DFT results

## LuPtSn [P-62m, no. 189], +3% biaxial strain in the (0001) plane, other dimensions held
SCAN results
DOS within ~0.2 eV of E_F: 0.341 states/eV per atom

## nickel phosphorus trisulfide (NiPS3) [C2/m, no. 12], -0.5% biaxial strain in the (001) plane
r2SCAN results
remark: doubtful
conduction-band effective mass: 1.76 m0

## Ca2BiNbO6 [I4/m, no. 87], on the lattice of Sr2BiNbO6
HSE06@PBE results
calculated minimum direct energy gap: 3.505 eV

## Sr2HfMnO6 [P4/mmm, no. 123], -3% uniaxial strain along [001]
PBEsol results
remark: not the ground state; doubtful
DOS within ~0.2 eV of E_F: 0.211 states/eV per atom
spin polarization near E_F: 95.13 %